| compound | case | theory | remark | result |
|---|---|---|---|---|
| ZnSe (F-43m) with Na replacing 3.12% of the Zn atoms (6.9×10²⁰ cm⁻³) | neutral dopants in a periodic supercell, undoped r2SCAN lattice parameters, without SOC | DFT-r2SCAN | the same calculation in HSE06 missed its lab check | absorption-edge blueshift 0.283 eV; hole effective mass from the plasma frequency 0.779 mₑ; Drude plasma frequency 1.10 eV |
| wurtzite CdS (P63mc) with Cl on 1.39% of the S sites (2.8×10²⁰ cm⁻³) | periodic array of neutral dopants, at the undoped r2SCAN+rVV10 lattice, no spin-orbit coupling | TASK on r2SCAN geometries | the same calculation in HSE06 missed its lab check | band-filling shift of the absorption edge for as many electrons in the rigid bands of the dopant-free host 0.664 eV; optical effective mass m*_opt from rigidly filling the undoped host's conduction band with as many electrons 0.332 mₑ; unscreened plasma energy Ep for an equal density of conduction electrons in the frozen band structure of the undoped crystal 1.07 eV |
| InSb (F-43m) with Si replacing 6.25% of the Sb atoms (9.0×10²⁰ cm⁻³) | periodically repeated neutral impurity, at the pure host's r2SCAN+rVV10 lattice constants, SOC not included | TASK on r2SCAN geometries | the same calculation in HSE06 missed its lab check | absorption-edge blueshift 0.638 eV; hole effective mass from the plasma frequency 0.388 mₑ; Drude plasma frequency 1.79 eV |
| InGaZnO4 (R3m) with Y on 6.25% of the Zn sites (7.7×10²⁰ cm⁻³) | crystal with Ga and Zn in separate layers, periodic array of neutral dopants, at the undoped r2SCAN lattice, no spin-orbit coupling | DFT-r2SCAN | the same calculation in HSE06 missed its lab check | band-filling shift of the absorption edge for as many electrons in the rigid bands of the dopant-free host 1.005 eV; optical effective mass m*_opt from rigidly filling the undoped host's conduction band with as many electrons 0.391 mₑ; unscreened plasma energy Ep for an equal density of conduction electrons in the frozen band structure of the undoped crystal 1.64 eV |
| InAs (F-43m) with 6.25% of the As atoms replaced by Sn (1.1×10²¹ cm⁻³) | periodically repeated neutral impurity, at the pure host's r2SCAN+rVV10 lattice constants, SOC not included | HSE06 on r2SCAN geometries | this method missed its lab check | absorption-edge blueshift 0.411 eV |
| InSb (F-43m) with Se replacing 6.25% of the Sb atoms (9.0×10²⁰ cm⁻³) | periodically repeated neutral impurity, at the pure host's r2SCAN+rVV10 lattice constants, SOC not included | DFT-r2SCAN | the same calculation in HSE06 missed its lab check | band-filling shift of the absorption edge for as many electrons in the rigid bands of the dopant-free host 1.156 eV; optical effective mass m*_opt from rigidly filling the undoped host's conduction band with as many electrons 0.205 mₑ; unscreened plasma energy Ep for an equal density of conduction electrons in the frozen band structure of the undoped crystal 2.46 eV |
| InGaZnO4 (space group R3m) with 6.25% Tl substitution on the Zn sublattice (7.7×10²⁰ cm⁻³) | host crystal with unmixed Ga and Zn layers at its undoped r2SCAN lattice constants, regularly spaced neutral dopants, without spin-orbit effects | LAK on r2SCAN geometries | the same calculation in HSE06 missed its lab check | band-filling shift of the absorption edge for as many electrons in the rigid bands of the dopant-free host 0.979 eV; optical effective mass m*_opt from rigidly filling the undoped host's conduction band with as many electrons 0.394 mₑ; unscreened plasma energy Ep for an equal density of conduction electrons in the frozen band structure of the undoped crystal 1.64 eV |
| GaAs (F-43m) with Hg replacing 3.12% of the Ga atoms (6.9×10²⁰ cm⁻³) | neutral dopants in a periodic supercell, undoped r2SCAN lattice parameters, without SOC | DFT-r2SCAN | the same calculation in HSE06 missed its lab check | absorption-edge blueshift 0.289 eV; hole effective mass from the plasma frequency 0.416 mₑ; Drude plasma frequency 1.51 eV |